First-principles data

compound  symmetry  system  functional  remark  result
β-Ga₂O₃  C2/m  Va_O–Ca_Ga complex, charge -1, on the O site with 3 Ga at 1.84 to 1.94 Å and the Ga site with 6 O at 1.94 to 2.07 Å, atom: O with 2 Ga at 1.80 to 1.90 Å and 1 Ca at 2.20 Å, 2.2 Å from the defect  r2SCAN ΔSCF  such values missed their lab check  core-level O 1s binding-energy shift (relative to the same site in the perfect crystal) -1.00 eV; core-level O 1s binding-energy shift (relative to the mean over O's sites in the perfect crystal) -1.23 eV; initial-state part of the O 1s shift (relative to the same site in the perfect crystal) -1.04 eV; final-state (screening) part of the O 1s shift (relative to the same site in the perfect crystal) 0.04 eV
NH₂-, OH- and NH-terminated amorphous Si₂N₂O (1.7, 3.4 and 3.4 per nm², respectively)  -  O atom (in CH3O3S, which has no bond to the surface; bonded to S; accepting an H bond from N, accepting an H bond from O; one of 3 alike) of reacted MeSO3H (split into CH3O3S (with no bond to the surface) and H (on N)), areal coverage of 0.85 per square nanometer  PBEsol ΔSCF on r2SCAN+rVV10 geometries  not checked against measurements; one small patch, and a learned potential made the glass; the surface is metastable, as it has a lower form; other products may be lower  core-level O 1s binding-energy shift (relative to O bonded to S in gaseous MeSO3H) -2.27 eV
α-cristobalite SiO₂(101) with 4.9 Q³ silanols/nm²  -  O atom (in C10H24N3O3W; bonded to 2 O) of the adsorbed product of the step O-W(NtBu)2(NMe2)* + O3 → O-W(NtBu)2(NMeCH2-OOOH)* (earlier: W(NtBu)2(NMe2)2 binds at O-H and loses NMe2 as HNMe2), areal coverage of 0.61 per square nanometer  r2SCAN ΔSCF on r2SCAN+rVV10 geometries  not checked against measurements; the product may have lower forms; less sure, as electrons probably drifted into a level that the hole pulls down  core-level O 1s binding-energy shift (relative to O bonded to 2 O in gaseous O3) -6.50 eV; final-state (screening) part of the O 1s shift (relative to O bonded to 2 O in gaseous O3) -2.29 eV
gallium zinc oxide (amorphous, 1 Ga per 1 Zn)  -  O atom (neighbours Ga at 1.81 Å (which has 4 O), Zn at 1.93 Å (4 O), Zn at 1.98 Å (5 O); 3.11 Å from the defect) at an O vacancy holding one H (charge -1; as H on metal; the missing O was bonded to 2 Ga and 1 Zn; nearest metals Zn at 1.7 Å, Ga at 1.9 Å, Zn at 2.5 Å, Zn at 3.0 Å and Ga at 3.1 Å)  r2SCAN ΔSCF  not checked against measurements; a learned potential made the glass; metals trap two of the electrons; includes a lasting rearrangement of the glass; without the cell's charged background, about 0.2 eV higher per unit of positive charge  core-level O 1s binding-energy shift (relative to its element's mean in the defect-free film) -0.64 eV
amorphous oxide with a metal composition of In:Ga:Zn = 1:4:1  -  O atom (neighbours Ga at 1.77 Å (which has 4 O), Zn at 1.89 Å (3 O), Zn at 1.97 Å (4 O); 2.94 Å from the defect) at an O vacancy (charge +2; the missing O was bonded to 3 Ga; nearest metals Ga at 2.3 Å, Ga at 2.3 Å, Ga at 2.9 Å, Zn at 3.0 Å and Ga at 3.0 Å)  r2SCAN ΔSCF  not checked against measurements; a learned potential made the glass; includes a lasting rearrangement of the glass; without the cell's charged background, about 0.2 eV higher per unit of positive charge  core-level O 1s binding-energy shift (relative to its element's mean in the defect-free film) 0.23 eV
a-Al₂O₃ on (2̄01)-oriented β-Ga₂O₃  -  O atom (bonded to 3 Ga at 1.87 to 1.99 Å; 2.9 Å from the defect's centre; 3.1 Å into the β-Ga2O3 from the interface) at an O vacancy (charge +2; 3.1 Å into the β-Ga2O3 from the interface) in a stack  r2SCAN ΔSCF on HSE06 geometries  atoms' shifts narrowly missed their lab check; one small model of the interface; the glass has partly ordered  core-level O 1s binding-energy shift (relative to the same atom without the defect) 0.93 eV
amorphous oxide with a metal composition of In:Ga:Zn = 3:2:1  -  O atom (neighbours Ga at 1.88 Å (which has 5 O), Zn at 1.98 Å (4 O), In at 2.12 Å (6 O), Ga at 2.22 Å (5 O)), quenched, defect-free, sample ID 4  LAK ΔSCF on r2SCAN geometries  not checked against measurements; a learned potential made the glass  core-level O 1s binding-energy shift (relative to its element's mean in the defect-free film) -0.03 eV
hydroxylated hexagonal La2O3(0001), with 10.0 OH per nm²  -  surface O atom (bonded to H and 2 La, and to Ti of the adsorbate; level with the adsorbate-free surface's top heavy atom; one of 2 alike) beside the adsorbed product of the step O-H* + TiCl4 → O-TiCl3* + HCl, coverage 0.83 per nm²  PBEsol ΔSCF on r2SCAN+rVV10 geometries  its lab check passed, but had no case like this; one of several forms of this termination; the surface is metastable, as it has a lower form; the substrate's O line converged slowly; the product may have lower forms; a little less sure, as it converged slowly  core-level O 1s binding-energy shift (relative to the substrate's own line) 2.37 eV